Simulation summary

formula	symmetry	method	mass per unit volume [g/cm^3]	E_hull (compound itself excluded from the hull) [meV per atom]	crystal binding energy relative to isolated atoms [eV/atom]	N(E_F) [per eV per atom]
tetragonal Ti3Re2Ga	#123	DFT-r2SCAN	10.65	-6	5.88	0.63